First-principles data

Within PBEsol, Te_{Ta} in GdTaO4 (gadolinium tantalate) (P2/c) (1 of 4 replaced) is found to have an a of 5.166 angstrom, a lattice parameter b of 5.483 angstrom, a c-axis lattice parameter of 5.383 angstrom, a mean dopant-site bond length (CN = 6) of 2.088 angstrom and a relative change in mean atomic volume of 1.198 %.

Within r²SCAN, FePt2Zn intermetallic (P4/mmm) is found to have an average DOS within approximately ±0.4 eV of the Fermi level of 0.425 states/eV per atom, a spin polarization near the Fermi level of -45.94 % and a largest single-site spin moment (m_max) of 3.348 μ_B.

Within PBEsol, Li_{Y}⁰ in tetragonal YLF (cell size N_atoms = 24) is found to have a total magnetic moment per cell of 2 μ_B and a largest single-site spin moment (m_max) of 0.326 μ_B.

V_{Au}⁰ (next to 2 O) in gold oxide AuO (C2/c) (cell size N_atoms = 32) was studied in HSE06, where its average DOS within approximately ±0.4 eV of the Fermi level equals 0.132 states/eV per atom.

Within PBEsol+DMFT, K2H6CoP2O8 (C2/m) is found to have a largest long-lived d-shell local moment in the paramagnetic state of 2.889 μ_B and a largest instantaneous d-shell moment m_inst of 2.908 μ_B.

NaAgZn2In2S6 (Pm) was studied in r²SCAN, where its direction-averaged hole mass mh (harmonic mean) equals 0.696 m₀.

Zr2Cu3Al intermetallic (Fmmm) was studied in r²SCAN (remark: doubtful), where its average DOS within approximately ±0.4 eV of the Fermi level equals 0.570 states/eV per atom.

Within r²SCAN, Ru substituting for Zn in LiNbO3-type ZnSnO3 (R3c) (1 in 8) is found to have a total magnetic moment per cell of 0.074 μ_B and a largest single-site spin moment (m_max) of 0.057 μ_B.